Simulation summary

Calculations on Mn_Si in 3C-silicon carbide (F-43m) (neutral, 3 unpaired electrons, 1e20 defects/cm³) with r²SCAN + T-matrix and Boltzmann transport (remark: this method missed its lab check; leaves out scattering by the defect's spin or reorientation; rough, as its electronic state depends on the k-points; rough, as an atom is too loosely held to be harmonic; sensitive to a small gap between the defect's levels) yield a lattice thermal conductivity κL at 200 K of 76.1 W/(m·K), a lattice thermal conductivity κL at 400 K of 73.3 W/(m·K) and a lattice thermal conductivity κL at 600 K of 60.8 W/(m·K).
Calculations on the reaction N-H* + B(OMe)3 → N-B(OMe)2* + MeOH (first ligand exchange) on NH2/NH-terminated β-Si3N4(0001) (6.0 and 6.0 nm⁻², respectively) (1.50 nm² cell) with HSE06-D3(BJ)//r²SCAN+rVV10 yield a vacuum-referenced LUMO level of the slab after the step and desorption of any gaseous product of -0.72 eV.
Calculations on a free-standing (10-10) film of 6 cation layers cut from wurtzite (P63mc) AlN (3×2 cell, bare, doped with 1 Ga for Al per 92 Å² cell, dopants in the middle layers) with r²SCAN on r²SCAN+rVV10 geometries (remark: not checked against measurements) yield a solution energy (taking up wurtzite GaN and giving off wurtzite AlN) of 0.046 eV per Ga and an absolute change in vacuum-level offset upon doping of 0.00 eV.
Calculations on an O atom (neighbours Ga at 1.92 Å (which has 4 O), In at 2.23 Å (4 O), In at 2.23 Å (6 O); 3.18 Å from the defect) at an O vacancy with one H 3.8 Å away (charge 0; as H on metal; the missing O was bonded to 1 In and 2 Ga; the metals nearest to the vacant site are In at 1.5 Å, Ga at 1.8 Å, Zn at 2.3 Å, Ga at 2.8 Å and Zn at 3.7 Å) in a-In–Ga–Zn–O with cation ratio In:Ga:Zn = 1:2:1 with HSE06 on r²SCAN geometries (remark: not checked against measurements; a learned potential made the glass; this form is never the stable one in HSE06) yield a ¹⁷O a_iso of -35.9 MHz, an oxygen-17 principal hyperfine parameter A of smallest magnitude of -19.0 MHz, a ¹⁷O hyperfine coupling Ayy (intermediate-magnitude principal value) of -19.2 MHz and a ¹⁷O hyperfine coupling Azz (largest-magnitude principal value) of -69.4 MHz.
Calculations on the Li_i–Sn_Hf pair in m-hafnium oxide (net spin 0 μB at charge +1 and 1 μB at charge 0) with r²SCAN (remark: one charge is never the lowest (negative U); such values missed their lab check) yield an E(q = +1, Req of q = 0) − E(q = +1, Req of q = +1) of 1.27 eV, a Huang–Rhys factor S for relaxation in charge state +1 from the geometry of charge state 0 of 25, a 1D effective phonon energy ħΩ, charge +1, +1/0 CCD of 46 meV and a 1D effective phonon energy ħΩ, charge 0, +1/0 CCD of 39 meV.
With ωB97M-V//ωB97X-D3(BJ), we obtain for the gas-phase protolysis SiH2Cl2 + CH3SH → SiHCl2SCH3 + H2 an Eckart κ(T) for the highest transition state at T = 100 °C of 4.2, an Eckart κ(T) for the highest transition state at T = 200 °C of 2.2, an Eckart κ(T) for the highest transition state at T = 300 °C of 1.7 and an Eckart κ(T) for the highest transition state at T = 400 °C of 1.4.
With BEEF-vdW on rev-vdW-DF2 geometries, we obtain for an ordered monolayer of the thiol C6H5F9S (R-SH → RS* + H*, R = 1H,1H,2H,2H-perfluorohexyl, H* on a surface anion) on bare AlN(10-10) (2.59 molecules per nm², 2 per cell) (remark: not checked against measurements) a monolayer formation energy per molecule from the uncoated substrate and the vapor (negative values favorable) of -3.21 eV.
With ωB97M-V/C-PCM//B3LYP-D4, we obtain for the aqueous cleavage of the Ge-Ge bond of GeH3-GeH3 (a cluster model of germanium) by water (helped by H3PO4) (3 further explicit waters, etchant at 1 mol/L, an alternative to the lowest path found, direct path with no adduct) (remark: this method missed its lab check; ωB97M-V's barriers for Ge and SiGe are far above those from measured etch rates) a Gibbs free energy barrier at 25 °C (largest rise from the reactants or any preceding minimum) of 196.5 kJ/mol.
With PBEsol ΔSCF on r²SCAN+rVV10 geometries, we obtain for a surface Zn atom (bonded to 3 O, and to O of the adsorbate; level with the adsorbate-free surface's top heavy atom; Zn-O 1.90 to 1.99 Å, Zn-adsorbate O 1.98 Å) beside reacted HCOOH (split into CHO2 (on Zn) and H (on O)) on pristine (10-10)-oriented slab of wurtzite-phase ZnO (coverage 0.75 per nm²) (remark: other products may be lower) a XPS chemical shift of Zn 2p3/2 from the substrate component of 0.06 eV.
Calculations on ruthenium (Fm-3m) (in shear on (110) along [1-10], other stresses relaxed) with r²SCAN yield a stored elastic energy under 1.4% shear deformation of 1.1 meV atom⁻¹, a stored elastic energy under 3.5% shear deformation of 6.5 meV atom⁻¹, a stored elastic energy under 7% shear deformation of 26.6 meV atom⁻¹ and a stored elastic energy under 10.5% shear deformation of 61.9 meV atom⁻¹.
Calculations on the H_i–Y_Hf pair in ordered Hf0.5Zr0.5O2 (Pc) (polar orthorhombic phase, Hf and Zr in alternate (001) planes, charge 0) with r²SCAN (remark: such values missed their lab check) yield an initial-state O 1s BE shift vs. pristine bulk (one atom, 1.1 Å from defect center) of 1.51 eV, an initial-state O 1s BE shift vs. pristine bulk (one atom, 2.0 Å from defect center) of -0.23 eV, an initial-state O 1s BE shift vs. pristine bulk (one atom, 2.2 Å from defect center) of -0.20 eV, an initial-state O 1s BE shift vs. pristine bulk (one atom, 2.4 Å from defect center) of -0.24 eV, an initial-state O 1s BE shift vs. pristine bulk (one atom, 2.8 Å from defect center) of -0.28 eV and an initial-state O 1s BE shift vs. pristine bulk (one atom, 2.9 Å from defect center) of 0.10 eV.
With RPBE on rescaled r²SCAN geometries (VASP), we obtain for Be on Au's site at the coherent twin boundary on (111) in Au (Fm-3m) (relative to its site in the bulk) (remark: not checked against measurements; a lower structure may be missing) a site energy at 0.0 Å from the fault center (hexagonal stacking) of 0.005 eV and an E_site at d = 2.4 Å from the fault center (cubic layer) of -0.002 eV.
With r²SCAN+rVV10, we obtain for I41/amd TiO2 (anatase) as a freestanding (101) slab 6 cation layers thick (2×1 cell, bare, doped with 2 La for Ti and 1 O vacancy per 39 Å² cell, dopants in the middle layers) (remark: not checked against measurements) an average effective coordination number of La of 6.65, an average La bond length of 2.507 angstrom, a mean QTAIM charge of La of 2.24 e, a smallest lanthanum–lanthanum spacing of 3.87 angstrom, a shortest La–V_O distance of 2.81 angstrom and a mean change of the bond vectors well away from the dopants of 0.05 angstrom.
Calculations on the ligand transfer F* + Al(C2H5)3 → C2H5* + AlF(C2H5)2, which hands C2H5 to a top Al atom (originally bonded to 2 O and 2 F) on surface-fluorinated α-Al2O3(0001), 10.2 F nm⁻² (1.37 nm² cell) with rev-vdW-DF2//r²SCAN+rVV10 (remark: r2SCAN+rVV10 missed its lab check on barriers; a higher saddle may lie on the way; a more strongly bound state lies off this path; the starting site has a lower form) yield an overall barrier including desorption (largest rise from any state to a later one) of 0.92 eV.
Calculations on the N_O–N_O pair in bixbyite yttrium oxide (charge +1, spin 1/2, about C2 symmetry, nucleus: O with 4 Y at 2.25 to 2.32 Å, 3.56 Å from the atom with the most spin, mean of 2 alike) with DD-PBE0 on HSE06 geometries yield an isotropic hyperfine interaction with the oxygen-17 nucleus of -0.23 MHz, an electron–nuclear dipolar coupling constant T for ¹⁷O (A∥ = A_iso + 2T) of 0.37 MHz, a ¹⁷O quadrupole coupling constant of -0.60 MHz and a local spin population from Voronoi analysis of 0.002 electrons.
With RPBE//rev-vdW-DF2, we obtain for the reaction Mo(cyclo[CCHCHCHCH])* → Mo* + cyclo[CCHCHCHCH]* on Mo/N-terminated β-Mo2N(001) (remark: this method puts whole depositions too far uphill) an energy change of the surface reaction, each species adsorbed on its own of 1.02 eV.
With B3LYP-D4/C-PCM, we obtain for the second transition state in the aqueous cleavage of the Si-O bond of SiF3-OTi(OH)3 (a cluster model of a silicate of Ti) by OH⁻ (3 further explicit waters, etchant at 1 mol/L, associative path; at this point: Si-O forms) a Si–O(leaving group) distance of 1.691 angstrom, an imaginary-mode frequency νi (magnitude) of 58 cm^-1, a silicon–oxygen separation along the forming bond of 2.959 angstrom and an angle between the forming bond and the leaving-group bond of 83 °.
Calculations on a free-standing 2.98 nm thick (100) film of ZrN (Fm-3m) (13 atomic layers, 300 K, current along [001]) with r²SCAN (remark: not checked against measurements) yield a ballistic conductance normalised to width of 36.8 G₀/nm, a conductance per unit cross-section in the ballistic limit of 0.956 ×10¹⁵ S/m², a Sharvin conductance per unit area relative to the bulk value of 0.911 and a relative conductivity σ/σ_bulk (constant-τ approximation, same τ for both) of 0.831.
Calculations on an O atom (neighbours Zn at 1.99 Å (which has 4 O), In at 2.15 Å (5 O), In at 2.15 Å (5 O), In at 2.17 Å (6 O); 2.56 Å from the defect) at an O vacancy (charge 0; the missing O was bonded to 4 In; nearest metals In at 1.8 Å, In at 2.1 Å, In at 2.4 Å, In at 2.6 Å and In at 3.8 Å) in a-In–Ga–Zn–O with cation ratio In:Ga:Zn = 3:1:1 with LAK with a full core hole on r²SCAN geometries (remark: such values missed their lab check; a learned potential made the glass) yield a shift in the O K-edge absorption threshold with respect to the same atom without the defect of -0.61 eV and an O K-edge absorption centroid shift relative to the same atom without the defect of -0.17 eV.
Calculations on the band of the symmetric C-H stretch of CH2 bonded to C and three Mo (one mode per cell) at the reacting site before the step Et* → CH2=CH2* + H* (earlier: Et is adsorbed alone) on bare Mo(110) (1.1 nm² cell) with rev-vdW-DF2 (remark: such values missed their lab check in r2SCAN+rVV10) yield a harmonic frequency of 2575 cm^-1.
With r²SCAN+rVV10, we obtain for the ligand transfer F* + HBr → Br* + HF, which hands Br to a top Zr atom (originally bonded to 5 F and 3 O) on fluorinated (-111)-oriented slab of monoclinic ZrO2 with 18.0 × 10¹⁴ fluorine atoms per cm² (1.33 nm² cell) (remark: not checked against measurements; the ligand ends on another atom; the starting site has a lower form; the surface is metastable, as it has a lower form) a reaction energy from the strongest-bound state located to the separated products of 0.82 eV.
With ωB97X-D3(BJ), we obtain for SiH2Cl2 + HBr → SiH2BrCl + HCl (gas-phase protonolysis) a bond length r(Si–Cl) (reactant 1, reacting bond) of 2.04 angstrom, a Si-Cl Mayer BO (reacting bond, reactant 1) of 1.18, a Si Hirshfeld charge (first reactant) of 0.35 e, a length of the hydrogen–bromine bond that reacts in the second reactant of 1.42 angstrom and a H–Br Mayer bond order in the second reactant (reacting bond) of 0.99.
Calculations on an O atom (neighbours Ga at 1.89 Å (which has 4 O), Zn at 1.97 Å (4 O), In at 2.13 Å (5 O), In at 2.21 Å (5 O); 2.91 Å from the defect) at an O vacancy (charge +2; the missing O was bonded to 1 In, 1 Ga and 2 Zn; nearest metals Zn at 2.1 Å, In at 2.5 Å, Ga at 2.6 Å, Zn at 2.7 Å and Zn at 3.5 Å) in amorphous In-Ga-Zn oxide (In:Ga:Zn = 4:2:3) (1 eV broadening, energy scale calibrated to ZnO's measured peak) with r²SCAN with half a core hole (remark: such values missed their lab check; a learned potential made the glass; includes a lasting rearrangement of the glass) yield an oxygen K-edge XAS onset (0.25 Mb cross-section threshold) of 532.60 eV, a normalized first moment of the O K-edge XAS spectrum over 528–548 eV of 538.77 eV, an O K-edge NEXAFS peak position (1st of 2) of 536.9 eV and an absorption peak position E_peak at the O K edge (peak 2 of 2) of 539.2 eV.
With r²SCAN, we obtain for Al3Sc (Pm-3m) (L12 structure, in biaxial tension in (110), equal strains in the plane, free along its normal) a mean in-plane Cauchy stress at a biaxial strain of 0.8% of 1.80 GPa, a mean in-plane Cauchy stress at a biaxial strain of 2% of 4.20 GPa, a mean in-plane Cauchy stress at a biaxial strain of 4% of 7.52 GPa, a mean in-plane Cauchy stress at a biaxial strain of 6% of 10.3 GPa, a mean in-plane Cauchy stress at a biaxial strain of 8% of 12.3 GPa and a mean in-plane Cauchy stress at a biaxial strain of 10% of 13.6 GPa.
Calculations on the gas-phase ion-pair formation e⁻ + TaCl4(SMe) → TaCl3(SMe)⁺ + Cl⁻ + e⁻ with CCSD(T)//ωB97X-D3(BJ) (remark: not checked against measurements) yield a thermochemical onset at 0 K of 7.03 eV.
Calculations on tetragonal (P42/nmc) ZrO2:K with K at a cation-site fraction of 6.25% and compensating V_O at an O-site fraction of 4.69% (stress-free, one quasi-random Zr30K2O61 cell) with HSE06 on r²SCAN+rVV10 geometries (remark: not checked against measurements; the tetragonal cell is distorted, and is tetragonal only on average; nearer to cubic than to tetragonal) yield a theoretical energy gap (counting any defect levels) of 5.26 eV.
With r²SCAN, we obtain for Zn2SnO4 (P4122) with 6.25% of the Zn sites occupied by In (1.5×10²¹ cm⁻³) (periodic array of neutral dopants, site beside 6 O, at the undoped r2SCAN lattice, site symmetry 2, no spin-orbit coupling) (remark: the same calculation in HSE06 missed its lab check; another form is close in energy, and other methods may prefer it) a theoretical band gap change of the undoped host at the same electron concentration in a jellium background of -0.021 eV, an upward shift of the absorption onset energy (pristine host, same electron density, uniform neutralising background) of 1.362 eV, a m*_opt (undoped host + jellium, same electron concentration) of 0.469 m_e and an unscreened plasma frequency of the undoped host with the same number of electrons in a jellium background of 2.13 eV.
Calculations on the aqueous cleavage of the Ta-O bond of TaO(OH)2-OTaO(OH)2 (a cluster model of Ta2O5) by H3PO4 (6 further explicit waters, etchant at 1 mol/L, a path on which the metal first binds the new group) with LC-ωPBE-D3(BJ)/SMD//B3LYP-D4 (remark: this method missed its lab check; the change with temperature is unreliable; the metal has fewer neighbors than in many solids, so may react far more easily than its film; the metal may hold too few waters; ωB97M-V's barriers on metals are below measured ones; forms with a further bridge, which can be much lower, were left out) yield a decadic logarithm of the Eyring–Polanyi rate per bond in s⁻¹ at 80 °C with etchant at 1 mol dm⁻³ of 2.1 and a decadic logarithm of the Eyring–Polanyi rate per bond in s⁻¹ at 160 °C with etchant at 1 mol dm⁻³ of 4.0.
Calculations on Ir solute in tantalum carbide (Fm-3m) (rich limits set by the pure elements or spontaneous vacancies, ignoring other compounds) with r²SCAN (remark: this method missed its lab check) yield a Ta-rich equilibrium activation enthalpy of diffusion via V_Ta, with its most stable site as the zero of energy of 6.91 eV, a Q (V_C mechanism, equilibrium, Ta-rich, from the most stable site) of 3.77 eV, a Q (V_Ta mechanism, equilibrium, C-rich, from the most stable site) of 6.28 eV and a C-rich equilibrium activation enthalpy of diffusion via V_C, with its most stable site as the zero of energy of 5.66 eV.
With r²SCAN, we obtain for decohesion at a (001) layer of antimony atoms substituting for silicon in molybdenum disilicide (I4/mmm) (C11b structure, 2.44 Sb per nm² or 1 per 4 primitive cells of the plane, neutral cell, cut between atomic planes 1.33 Å apart, with Si outermost on both sides) a rigid decohesion energy at an opening of 2.2 Å of 3.905 J m⁻² and a decohesion energy for complete rigid separation of 4.216 J m⁻².
With r²SCAN on r²SCAN+rVV10 geometries, we obtain for an F atom (bonded to Ge of the surface; 0.1 Å above the adsorbate-free surface's top heavy atom) of reacted ClF3 (split into ClF (on H) and 2 × F (on Ge)) on Ge(100)-(2×1), with one H on each dimer atom (coverage 0.78 per nm²) (remark: other products may be lower) a Bader charge on F in the ground state of -0.76 e, a Bader charge on F in the core-hole state, including the charge of the hole of -0.04 e and an increase in the adsorbate's Bader electron population with the core hole (an overestimate of the charge transfer) of 0.15.
With LAK on r²SCAN geometries, we obtain for a Zn atom (bonded to 4 O at 1.92 to 2.16 Å) in amorphous In-Zn-O with In:Zn = 1:2 (defect-free, quenched sample 4) (remark: such values missed their lab check; a learned potential made the glass) a ⁶⁷Zn NMR quadrupolar coupling parameter C_Q of 26.4 MHz.